Task: estimate the r2SCAN result for InAgAuPd (space group I-4m2).
Answer: density of states within about 0.2 eV of the Fermi level 0.352 states/eV per atom and mean Fermi velocity 10.32 10⁵ m/s

Task: estimate the LDA+U result for Fe₂ZrSi₂ (space group I4/mmm).
Answer: density of states within about 0.2 eV of the Fermi level 0.740 states/eV per atom

Q: What does PBEsol give for ZrNbGe2Sb2 (space group P4mm) (-1% biaxial strain in the (001) plane)?
A: The density of states within about 0.2 eV of the Fermi level is 0.281 states/eV per atom, the energy relative to the unstrained cell is 3.032 meV/atom and the mean in-plane stress, positive in tension is -2.541 GPa.

Q: What does HSE06 give for Ir₃CoNb₂ (space group R-3m) (remark: doubtful: the cell isn't fully relaxed)?
A: The density of states within about 0.2 eV of the Fermi level is 0.612 states/eV per atom, the spin polarisation near the Fermi level is 5.95 % and the largest spin moment on one atom is 2.093 μB.

Q: What does HSE06 give for Co₃Ge₂ (space group R-3m) (remark: doubtful: it relaxed to a cell whose proportions differ from the given one's by over 8%)?
A: The density of states within about 0.2 eV of the Fermi level is 0.403 states/eV per atom, the spin polarisation near the Fermi level is -35.92 % and the largest spin moment on one atom is 1.898 μB.

Task: estimate the PBEsol result for Ga4PSb3 (space group Cm) (-2.4% biaxial strain in the (001) plane).
Answer: density of states within about 0.2 eV of the Fermi level 0.037 states/eV per atom, energy relative to the unstrained cell 10.57 meV/atom and mean in-plane stress, positive in tension -2.778 GPa

Task: estimate the r2SCAN+rVV10 result for B19 PdTi (+2.4% biaxial strain in the (100) plane).
Answer: density of states within about 0.2 eV of the Fermi level 1.050 states/eV per atom and mean Fermi velocity 3.043 10⁵ m/s

Task: estimate the r2SCAN+SOC result for PtPdF₆ (space group R-3) (-1% uniaxial strain along [0001]).
Answer: density of states within about 0.2 eV of the Fermi level 1.102 states/eV per atom

Task: estimate the mBEEF result for MoNb₄C₂N₃ (space group P-6m2).
Answer: density of states within about 0.2 eV of the Fermi level 0.338 states/eV per atom

Q: What does vdW-DF-C09 give for RhTa₂ (space group I4/mcm) (on the lattice of Ta2Co)?
A: The density of states within about 0.2 eV of the Fermi level is 0.597 states/eV per atom.

Q: What does MS0 give for Cu₂NiSc₃ (space group P4/mmm)?
A: The density of states within about 0.2 eV of the Fermi level is 0.665 states/eV per atom.

Q: What does r2SCAN give for YIr2Zn (space group R3m)?
A: The density of states within about 0.2 eV of the Fermi level is 0.541 states/eV per atom and the mean Fermi velocity is 4.031 10⁵ m/s.